Simulation summary

formula & space group & theory & atomic volume [Å3/atom] \\
\hline
AgIn & Pmma & PET-OMAD-S (machine-learned potential) & 19.8 \\